Calculated properties

Calculations on a free-standing (110) film of 7 cation layers cut from zinc blende (F-43m) GaN (indexed on a 4.5 × 4.5 × 4.5 Å cell, bare) with r2SCAN+rVV10 (remark: not checked against measurements) yield an in-plane surface stress τ in the direction of the 3.18 Å cell vector (positive in tension) of -0.98 N/m, a surface stress perpendicular to the 3.18 Å cell edge (tensile positive) of -0.07 N/m and an absolute value of the shear surface stress τxy with x parallel to the 3.18 Å lattice vector of 0.00 N/m.